DFT results

* LiCaSi₂ [Pnma, No. 62], crystal structure from r2SCAN, cell edges b, a, c in order of increasing length: DFT-PBEsol ballistic conductance per area (across the (111) plane) 0.351 ×10¹⁵ S/m²
* Fe-substituted polar orthorhombic ZrO₂ with Fe on 18.8% of cation sites and 4.69% of the O sites vacant to compensate it, stress-free, one Zr₂₆Fe₆O₆₁ SQS, monodomain, 1 = long axis, 3 = polarization direction with fluorite as the nonpolar reference: DFT-PBEsol (remark: not checked against measurements; the gap is narrow, which makes responses unsure) piezoelectric constant e33 -2.25 C/m², piezoelectric constant e31 -2.47 C/m², piezoelectric constant e32 -2.08 C/m², piezoelectric constant e15 -0.33 C/m², piezoelectric constant e24 0.51 C/m²
* C [Fd-3m], Ru on C's site, neutral: HSE06 (partly with r²SCAN force constants) + T-matrix (remark: not checked against measurements; from a small supercell, whose images affect the defect strongly) resonant phonon-scattering frequency 6.4 THz
* amorphous In-Ga-Zn oxide (In:Ga:Zn = 4:1:1), In atom (bonded to 6 O; 3.34 Å from the defect) at interstitial H (charge -1; as H on metal; nearest metals In at 1.8 Å, In at 1.9 Å, Zn at 3.1 Å, In at 3.3 Å and Ga at 3.3 Å): DFT-r2SCAN (remark: such values missed their lab check, which had only other elements; a learned potential made the glass; usually not the lowest form at this charge; the sign means little, as η is near 1) quadrupole coupling C_Q of ¹¹⁵In 288 MHz, field-gradient asymmetry η 0.99
* IrAl [Pm-3m], H trapped at a vacancy of Ir: PBEsol on rescaled r²SCAN geometries (remark: not checked against measurements; the real crystal is probably full of vacancies, unlike this ideal one) log10 of the vacancies per host atom needed to trap half of the H (100 °C) -12.1, log10 of the vacancies per host atom needed to trap half of the H (400 °C) -6.9, log10 of the vacancies per host atom needed to trap half of the H (800 °C) -4.5
* Si(100)-(2×1), with one H on each dimer atom, C atom (in C5H13O2Si; bonded to 3 H and C) of the adsorbed product of the step Si-H* + Si(nPr)(OMe)3 → Si-Si(nPr)(OMe)2* + MeOH, coverage 0.85 per nm²: PBEsol ΔSCF on r²SCAN+rVV10 geometries (remark: not checked against measurements; the product may have lower forms) core-level C 1s binding-energy shift (relative to C bonded to 3 H and C in gaseous Si(nPr)(OMe)3) -0.85 eV
* clean (100) surface of TiN, reaction Ru(EtCp)2 → C14H17Ru* + H* (by C-H scission, on the surface's metal atoms; Ru(EtCp)2 = bis(ethylcyclopentadienyl)ruthenium) at a full inhibitor layer of aniline (bound by aniline → C6H6N* + ½ H2; 4.5 per nm²), 10 Pa gas pressure, 1.78 nm² cell: transition-state theory on rev-vdW-DF2//r²SCAN+rVV10 (remark: not checked against measurements; from a constrained structure, not a true saddle; the final products' energy is unknown; with estimated vibrations) log10 of the net rate per site in s⁻¹, ignoring competing reactions (150 °C) -30.6, log10 of the net rate per site in s⁻¹, ignoring competing reactions (250 °C) -24.9, log10 of the net rate per site in s⁻¹, ignoring competing reactions (350 °C) -21.1
* a-InGaZnO₄ obtained at a quenching rate of 3 K ps⁻¹, In atom (bonded to 5 O; 3.86 Å from the defect) at an O vacancy (charge +2; the missing O was bonded to 1 In, 1 Ga and 2 Zn; nearest metals Zn at 1.8 Å, Zn at 1.8 Å, Ga at 2.7 Å, In at 3.0 Å and Zn at 3.0 Å): HSE06 on r²SCAN geometries (remark: such values missed their lab check, which had only other elements; a learned potential made the glass; includes a lasting rearrangement of the glass) quadrupole coupling C_Q of ¹¹⁵In 167 MHz
* non-crystalline TiSi₂O₆, one H2 molecule, at the migration bottleneck of one glass model, inside a ring with 3 Ti, 4 Si and 7 O members, centred 2.22 Å from the nearest atom before gas insertion, tightest contact 2.05 Å from guest H to host O: transition-state theory on r²SCAN+rVV10 (remark: not checked against measurements; a learned potential made the glass; uncertain by an order of magnitude or more; a real film may be far more permeable) log10 of the permeability in mol/(m s Pa) (that cell's, dilute gas, 25 °C) -20.4, log10 of the permeability in mol/(m s Pa) (that cell's, dilute gas, 200 °C) -17.7, log10 of the permeability in mol/(m s Pa) (that cell's, dilute gas, 400 °C) -16.3, log10 of the permeability in mol/(m s Pa) (that cell's, dilute gas, 900 °C) -14.7
* low quartz (SiO₂), Cu_Si, total magnetic moment 3 μB for q = 0 and 2 μB for q = -1: DD-r²SCAN (remark: such values missed their lab check) vertical emission energy if radiative (electron capture at charge 0) 5.41 eV, vertical photoionization energy (electron release from charge -1) 8.62 eV, vertical emission energy if radiative (hole capture at charge -1) 1.96 eV, vertical photoionization energy (hole release from charge 0) 5.17 eV
* wurtzite-type Al₀.₆₇Sc₀.₃₃N with gallium substituted on 16.7% of the cation sites, (0001) thin film under -2% biaxial strain, one quasirandom Al₂₄Sc₁₆Ga₈N₄₈ supercell: r²SCAN+rVV10 effective coordination number of Al 4.0, mean bond length of Al 1.891 Å, effective coordination number of Sc 4.0, mean bond length of Sc 2.058 Å, effective coordination number of Ga 4.0, mean bond length of Ga 1.949 Å
* amorphous Al2O3 with 7.2 OH per nm², reaction [C8H17S]* + Mo(CO)6 → [C8H17S]Mo(CO)5* + CO at a full inhibitor layer of 1-octanethiol (bound by OctSH + OH* → C8H17S* + H2O; 4.5 per nm²), less one molecule per cell,, 1.11 nm² cell: optB88-vdW//r²SCAN+rVV10 (remark: not checked against measurements; one patch of a glass that a learned potential made; the slab has a lower form) reaction energy (from the separated reactants to the adsorbed products) 0.64 eV, reaction energy (from the separated reactants to the separated products) 0.84 eV
* gaseous tris(ethylcyclopentadienyl)yttrium (Y(EtCp)3), C atom (bonded to 2 H and 2 C; one of 3 alike), one molecule in free space: PBEsol ΔSCF on r²SCAN+rVV10 geometries (remark: its lab check passed, but lacked some of these elements) core-level C 1s binding energy (from the vacuum level, calibrated to one measured line) 290.53 eV, core-level C 1s binding-energy shift (relative to C bonded to 4 H in gaseous CH4) -0.31 eV
* Ti₂N [P4₂/mnm, No. 136], Ge_N: DFT-r2SCAN (remark: not checked against measurements) solution energy (against bulk Ge and N2) 6.04 eV
* amorphous HfO2 with 6.7 OH per nm², Mg atom (bonded to 6 C, and to 2 O of the surface) of intact adsorbed MgCp2, coverage 0.84 per nm²: HSE06 ΔSCF on r²SCAN+rVV10 geometries (remark: its lab check passed, but had no case like this; one small patch, and a learned potential made the glass; partly dissociated, with a bond stretched by over 18%; its calibration, in a metal, may not carry over) core-level Mg 2p3/2 binding energy (from the vacuum level of the adsorbate-free surface, calibrated to one measured line) 54.71 eV
* MoSi2 [I4/mmm], free-standing 0.59 nm thick (101) film, 6 atomic layers, both faces Si-terminated and cut 0.99 Å above the next Mo layer, with 7.4 F atoms/nm² adsorbed in an ordered layer on the top face: RPBE on rescaled r²SCAN geometries (remark: this method missed its lab check on elements' work functions) work function (mean of the top and bottom faces) 4.89 eV
* the gas-phase ligand exchange ZrCl4 + Zn(C2H5)2 → Zr(C2H5)Cl3 + Zn(C2H5)Cl: transition-state theory with Eckart tunneling on r²SCAN-D4//ωB97X-D3(BJ) (remark: not checked against measurements; overstated, as the saddle lies below the reactants) log10 of the rate constant in cm³ molecule⁻¹ s⁻¹ (100 °C, high-pressure limit) -13.6, log10 of the rate constant in cm³ molecule⁻¹ s⁻¹ (200 °C, high-pressure limit) -14.0, log10 of the rate constant in cm³ molecule⁻¹ s⁻¹ (300 °C, high-pressure limit) -14.2, log10 of the rate constant in cm³ molecule⁻¹ s⁻¹ (400 °C, high-pressure limit) -14.3
* a-InGaO (In:Ga = 1:5), O atom (bonded to 1 In and 2 Ga at 1.86 to 2.15 Å), defect-free quenched configuration #1: HSE06 on r²SCAN geometries (remark: such values missed their lab check; a learned potential made the glass) quadrupole coupling C_Q of ¹⁷O 6.86 MHz
* shorted FeCAP made of (001)-oriented Pca21 Hf₀.₅Zr₀.₅O₂ and Nb(110) electrodes, 8 cation planes thick, ordered alloy, bcc Nb strained to fit the film, abrupt single-domain model, polarization counted from cubic fluorite, at the interface that the polarization points away from: r²SCAN+rVV10 (remark: not checked against measurements) areal density of contacts from the film's Hf to the electrode's Nb 11.4 per nm², shortest length of contacts from the film's Hf to the electrode's Nb 3.10 Å, mean length of contacts from the film's Hf to the electrode's Nb 3.33 Å
* H interstitial near the m-ZrO₂(001)/a-SiO₂ interface, monoclinic ZrO₂ region, 4.7 Å from interface 1, coordination changing from 1 O at q = +1 to 3 Zr at q = -1: HISS (remark: one site in one model; the same calculation in HSE06 missed its lab check) transition level above valence band of monoclinic ZrO2 (+1/-1) 4.64 eV
* clean tungsten (110) surface, reaction HfCp2Me2 → Hf(C5H5)2Me* + Me* (HfCp2Me2 = bis(cyclopentadienyl)dimethylhafnium) at a full inhibitor layer of aniline (bound by aniline → C6H6N* + ½ H2; 2.0 per nm²), 10 Pa gas pressure, 1.48 nm² cell: transition-state theory on r²SCAN+rVV10 (remark: not checked against measurements; from a constrained structure, not a true saddle; with estimated vibrations) log10 of the prefactor of the reaction from the adsorbed state in s⁻¹ (250 °C) 10.0, log10 of the rate constant of the reaction from the adsorbed state in s⁻¹ (250 °C) -3.0
* rock salt ZnO with uncompensated vacancies on 6.25% of the O sites, stress-free, Zn48O45 cell: r²SCAN+rVV10 (remark: an electronic state is unsure) volume per cation site 19.12 Å³
* otherwise H-passivated Si(001)-2×1 surface, reaction SiH3Cl(g) → SiH2Cl* + H* (dissociative adsorption; SiH2Cl goes to the Ge atom and H to the Si atom) at the two atoms of one dimer (bare Si and bare Ge), 2.36 nm² surface cell: transition-state theory on rev-vdW-DF2//r²SCAN+rVV10 (remark: r2SCAN+rVV10 missed its lab check on barriers) log10 of the rate of crossing the barrier in s⁻¹ (from the gas at 1 Torr, per free site, 400 °C) 2.4, log10 of the rate of crossing the barrier in s⁻¹ (from the gas at 1 Torr, per free site, 600 °C) 2.3, log10 of the rate of crossing the barrier in s⁻¹ (from the gas at 1 Torr, per free site, 800 °C) 2.2, log10 of the rate of crossing the barrier in s⁻¹ (from the gas at 1 Torr, per free site, 1000 °C) 2.3, log10 of the rate constant of crossing the barrier in s⁻¹ (from the adsorbed state, 400 °C) 10.5, log10 of the rate constant of crossing the barrier in s⁻¹ (from the adsorbed state, 600 °C) 10.9
* wurtzite AlN alloyed with Zn and Ti at 16.7% and 16.7% of the cation sites, respectively, (0001) film, biaxial strain ε = +1%, one Al₃₂Zn₈Ti₈N₄₈ quasirandom cell, no domain walls: DFT-PBEsol (remark: not checked against measurements) piezoelectric constant e33 2.02 C/m², piezoelectric constant e31 -0.52 C/m², piezoelectric constant e15 -0.20 C/m², piezoelectric constant e31,f of a clamped film -1.50 C/m²